First-principles data

| Formula | Symmetry | Functional | net spin moment [Bohr magnetons per atom] |
|---|---|---|---|
| Au6Bi4FeHgSb12 | R-3 | r2SCAN | 0.00 |
| AlNaPdS4Sr | I-4 | HSE06 | 0.00 |
| Ge2Sr5Te2 | Cmce | r2SCANh | 0.00 |
| Os2AsP3 | Pm | r2SCAN+rVV10 | 0.00 |